Within r²SCAN, an added Sn atom in TaSi2 in P6222 (having taken the site of one Si, which it pushed off) is found to have a magnetic moment on the Sn atom of 0 μB, an Ω_rel of 27.0 Å³, a shortest Sn-Si interatomic distance of 2.66 Å and a shortest Sn-Ta interatomic distance of 2.71 Å.